{"formula": "K2CdSe2O6", "sg": "R-3m", "case": "Sr substituting for K, 12.5% Sr", "xc": "PBEsol", "length of lattice vector a [Å]": 5.672, "lattice constant c [Å]": 19.26, "average bond length at the dopant site (9 nearest neighbors) [Å]": 2.822, "ΔV/V (per-atom volumes) [%]": 0.737}